First-principles data

compound & case & theory & remark & initial-state In 1s binding-energy shift (relative to its element's mean in the defect-free film) [eV] & initial-state In 1s binding-energy shift (relative to the same atom without the defect) [eV] \\
\hline
a-In-Zn-O (cation ratio In:Zn = 1:1) & In atom (bonded to 5 O; to 4 O without the defect; 2.53 Å from the defect) at an O vacancy holding two H (charge +2; as one H on metal and a hydroxyl; the missing O was bonded to 3 In; nearest metals In at 1.9 Å, In at 2.3 Å, In at 2.7 Å, Zn at 3.3 Å and Zn at 3.4 Å) & r2SCAN & not checked against measurements; a learned potential made the glass; includes a lasting rearrangement of the glass; without the cell's charged background, about 0.2 eV higher per unit of positive charge; with the core hole its sign may differ & 0.47 & -0.01 \\
amorphous In2O3 & In atom (bonded to 6 O; 3.95 Å from the defect) at an O vacancy holding one H (charge +1; as H on metal; the missing O was bonded to 4 In; nearest metals In at 2.1 Å, In at 2.1 Å, In at 2.4 Å, In at 2.5 Å and In at 3.5 Å) & r2SCAN & not checked against measurements; a learned potential made the glass; without the cell's charged background, about 0.2 eV higher per unit of positive charge; with the core hole its sign may differ & -0.61 & 0.11 \\
amorphous In-Ga-Zn oxide (In:Ga:Zn = 4:1:1) & In atom (bonded to 5 O; to 6 O without the defect; 2.00 Å from the defect) at an O vacancy (charge +2; the missing O was bonded to 4 In; nearest metals In at 2.0 Å, In at 2.6 Å, In at 2.6 Å, In at 2.7 Å and In at 3.6 Å) & r2SCAN & not checked against measurements; a learned potential made the glass; includes a lasting rearrangement of the glass; without the cell's charged background, about 0.2 eV higher per unit of positive charge; with the core hole its sign may differ & 0.17 & -0.19 \\
a-In-Ga-O (cation ratio In:Ga = 2:1) & In atom (bonded to 5 O; to 6 O without the defect; 3.88 Å from the defect) at an O vacancy holding one H (charge +1; as H on metal; the missing O was bonded to 2 In and 2 Ga; nearest metals Ga at 2.0 Å, In at 2.0 Å, In at 2.2 Å, Ga at 2.5 Å and Ga at 3.7 Å) & r2SCAN & not checked against measurements; a learned potential made the glass; without the cell's charged background, about 0.2 eV higher per unit of positive charge; with the core hole its sign may differ & 0.43 & -0.11 \\
a-In-Ga-O (cation ratio In:Ga = 1:1) & In atom (bonded to 6 O; 2.87 Å from the defect) at interstitial H (charge +1; as a hydroxyl; nearest metals Ga at 2.3 Å, Ga at 2.4 Å, Ga at 2.7 Å, Ga at 2.8 Å and In at 2.9 Å) & r2SCAN & not checked against measurements; a learned potential made the glass; without the cell's charged background, about 0.2 eV higher per unit of positive charge; with the core hole its sign may differ & 0.34 & 0.13 \\
a-In–Ga–Zn–O with cation ratio In:Ga:Zn = 3:2:1 & In atom (bonded to 6 O; 3.84 Å from the defect) at an O vacancy holding one H (charge +1; as H on metal; the missing O was bonded to 1 In and 2 Ga; nearest metals Ga at 1.7 Å, Ga at 2.1 Å, In at 2.5 Å, Ga at 3.0 Å and Zn at 3.6 Å) & r2SCAN & not checked against measurements; a learned potential made the glass; without the cell's charged background, about 0.2 eV higher per unit of positive charge; with the core hole its sign may differ & -0.24 & -0.14 \\
a-In–Ga–Zn–O with cation ratio In:Ga:Zn = 2:1:3 & In atom (bonded to 6 O; 2.66 Å from the defect) at interstitial H (charge +1; as a hydroxyl; nearest metals Zn at 2.4 Å, Zn at 2.4 Å, In at 2.5 Å, In at 2.6 Å and In at 2.7 Å) & r2SCAN & not checked against measurements; a learned potential made the glass; without the cell's charged background, about 0.2 eV higher per unit of positive charge; with the core hole its sign may differ & 0.23 & 0.15 \\
a-In-Zn-O (cation ratio In:Zn = 2:1) & In atom (bonded to 6 O; 3.86 Å from the defect) at interstitial H (charge -1; as a hydroxyl; nearest metals In at 2.4 Å, In at 2.5 Å, In at 2.6 Å, Zn at 2.6 Å and In at 2.9 Å) & r2SCAN & not checked against measurements; a learned potential made the glass; the structure isn't a minimum in HSE06; it may ionize in a larger cell; metals trap two of the electrons, and in HSE06 such forms are almost never as stable as charge +1; includes a lasting rearrangement of the glass; without the cell's charged background, about 0.2 eV higher per unit of positive charge; with the core hole its sign may differ & 0.24 & -0.12 \\